Calculated properties

According to r2SCAN+rVV10, one Kr atom in amorphous SiBCN with 8% H (modelled as Si28B24N54C8H10) (at one cell's lowest site, centred 2.6 Å from the nearest atom of the undisturbed glass, closest contact Kr to H 2.64 Å) (remark: not checked against measurements; the glass is a bond-switching model) has a solution energy (from the free gas, negative if bound) of -0.04 eV and a zero-point correction to the solution energy of 0.02 eV.
At the PW6B95-D3(BJ)//ωB97X-D3(BJ) level, an intermediate of the gas-phase protolysis PtCl2(CO)2 + CH3CH(CH3)OH → Pt(CH3CH(CH3)O)Cl(CO)2 + HCl (singlet, whose only reacting bonds are the old H-O and the new Pt-O) (remark: not checked against measurements) shows an enthalpy at 298 K relative to the separated reactants of 63.3 kJ/mol.